Calculated properties

When the (11-20) surface of RbBiF6 [R-3] (7.8 Å film) is calculated with PBEsol, the electron affinity is 6.5 eV.
We ran r2SCAN on the (010) surface plane of Pd5Pt2Fe2 [C2/m] (5.7 Å thin film) and found that its surface energy is 2.0 J/m2.
We ran r2SCAN on the (10-10) surface plane of AgCo2 [P-3m1] (4.5 Å thin film) and found that its work function is 4.6 eV.
We ran r2SCAN on the (100) surface plane of Pt2Hf [I4/mmm] (8.6 Å thin film) and found that its calculated band gap is 0.0 eV.
When the (110) surface plane of FeLiCs2Cl6 [Fm-3m] (7.1 Å thin film) is calculated with PBEsol (remark: not the ground state), the net magnetic moment is 0.5 μB/atom.
When the (100) surface plane of PtLaGe3 [P2/m] (12.7 Å thin film) is calculated with r2SCAN, the work function is 4.1 eV.
We ran HSE06 on the (100) surface plane of In2ZnLaMg [I-4m2] (4.5 Å thin film) and found that its density of states within about 0.2 eV of the Fermi level is 0.401 states/eV per atom.
We ran r2SCAN on a Zn atom occupying an In lattice site (Zn_In) in InAg3 [C2/m] (1 out of 8) and found that its density of states within about 0.4 eV of the Fermi level is 0.297 states/eV per atom.
We ran PBEsol on the neutral Tl vacancy (V_Tl) (14-fold site) in FeTl3Cl5 [Fmmm] (supercell size: 36 atoms, reference: pure elements) and found that its formation energy is 0.6 eV.
When a La atom occupying a Hf lattice site (La_Hf) in Zr2HfS4Se2 [P3m1] (1 out of 4) is calculated with r2SCAN+D3(BJ)-ATM (remark: doubtful), the substitution energy is 1.0 eV.
When ScZr3Ru4 [R-3m] is calculated with MACE-MPA-0 (machine-learned potential), the elastic constant C44 is 107.4 GPa, the Poisson's ratio (Hill average) is 0.297, the longitudinal speed of sound in a polycrystal is 5.808 km/s, the transverse speed of sound in a polycrystal is 3.121 km/s and the elastic Debye temperature is 400.8 K.
When the (11-20) surface plane of InCuPd2 [P3m1] (8.7 Å thin film) is calculated with SCAN+rVV10, the work function is 4.4 eV.
When MgZrNi2Bi2 [I-42d] is calculated with HSE06, the calculated band gap is 0.3 eV.
We ran LDA on a Cd atom occupying a Ga lattice site (Cd_Ga) (14-fold site) in Ga3RuSc [Pm-3m] (1 out of 18) and found that its density of states within about 0.4 eV of the Fermi level is 0.398 states/eV per atom.
When the (101) surface of Au8Al [I4/mmm] (7.2 Å film) is calculated with PBEsol, the work function is 5.1 eV.
We ran r2SCAN on SrPt2SnAs [P21/m] and found that its volume is 21 Å³/atom.
We ran HSE06 on LaNa2SbTeS3 [Pm] (remark: doubtful: the cell and its end members may not have kept one structure) and found that its energy of mixing from Na2LaSbTe4 and Na2LaSbS4 in the P2/m structure is 1.387 meV/atom.
We ran HSE12s+SOC on the (100) surface of Ca3Ag2 [P4/mbm] (16.0 Å film) and found that its work function is 2.9 eV.
We ran r2SCAN on the neutral Pt vacancy (V_Pt) (13-fold site) in ordered Sr0.5Ca0.5Pt4B [P-31m] (cell size N_atoms = 36) and found that its density of states within about 0.4 eV of the Fermi level is 0.439 states/eV per atom.
We ran r2SCAN+rVV10 on P substituting for Te (site 1 of 2) in Ge4SSeTe2 [R3m] (1 in 8) and found that its calculated widest gap near the Fermi level is 0.292 eV and its calculated gap between filled and empty levels is 0.000 eV.
We ran MS-PBEl on AuHf4S8 [F-43m] and found that its density of states within about 0.4 eV of the Fermi level is 0.284 states/eV per atom.
When an Y atom occupying a K lattice site (Y_K) in Cu4KS3 [P4/mmm] (1 out of 4) is calculated with PBEsol, the density of states within about 0.4 eV of the Fermi level is 0.321 states/eV per atom.
We ran BLYP on Sn2Ir [Fm-3m] and found that its density of states within about 0.4 eV of the Fermi level is 0.454 states/eV per atom.
When Nb5Ge [Cmmm] is calculated with PBEsol (remark: without LO-TO splitting), the highest zone-center phonon frequency is 252 cm-1.
We ran LDA on the (001) surface plane of AlCu2Co2 [I4/mmm] (21.3 Å thin film) and found that its density of states within about 0.2 eV of the Fermi level is 1.125 states/eV per atom, its spin polarisation near the Fermi level is -58.95 %, its largest spin moment on one atom is 0.705 μB, its magnetocrystalline anisotropy (positive for an easy axis) is -0.074 meV/atom, its magnetocrystalline anisotropy per area of the film (positive for an easy axis) is -2.342 mJ/m² and its orbital moment of the most magnetic element is 0.023 μB.
When the neutral Sr vacancy (V_Sr) in Sn2Ag6Sr [P4/mmm] (supercell size: 36 atoms, reference: pure elements) is calculated with PET-OMAD-S (machine-learned potential), the formation energy is 3.0 eV.
We ran r2SCAN on Pd substituting for Ni (next to 8 Ni and 4 Pt) in PtNi2 [C2/m] (1 in 24) and found that its density of states within about 0.4 eV of the Fermi level is 1.071 states/eV per atom, its spin polarisation near the Fermi level is -68.35 %, its net spin moment of the cell is 24.6 μB and its largest spin moment on one atom is 0.938 μB.
We ran BEEF-vdW on neutral C at an interstitial site (C_i) in SnZn5Ca6 [Immm] (cell size N_atoms = 24) and found that its density of states within about 0.4 eV of the Fermi level is 0.523 states/eV per atom.
When the (11-20) surface plane of Ru2Mo4NbTi [R-3m] (4.4 Å thin film) is calculated with HSE06, the calculated band gap is 0.0 eV.
When the (110) surface plane of In2PBi [I-42d] (6.7 Å thin film) is calculated with evGW0@r2SCAN, the calculated smallest direct gap is 1.455 eV.
When the (100) surface plane of HoNi2B2C (holmium nickel borocarbide) [I4/mmm] (5.2 Å thin film) is calculated with PBEsol, the work function is 4.1 eV.
When an O atom occupying a N lattice site (O_N) (next to 3 In and 3 Sc) in ordered Sc0.5In0.5N [C2/c] (1 out of 16) is calculated with HSE06, the calculated widest gap near the Fermi level is 2.514 eV and the calculated gap between filled and empty levels is 0.000 eV.